[r2SCAN] additional B atom in a-MoN, in one cell, at the highest saddle of the easiest endless path, with nearby atoms N 1.97, Mo 2.02, Mo 2.04, Mo 2.25, Mo 2.25, Mo 2.55 Å away (remark: a learned potential made the glass): imaginary vibrational frequency of B in the fixed host (lowest of three modes) = 209 cm⁻¹, partial-Hessian vibrational frequency (only the B atom displaced, middle of three modes) = 571 cm-1, highest of the three normal-mode frequencies of boron in a rigid host = 846 cm-1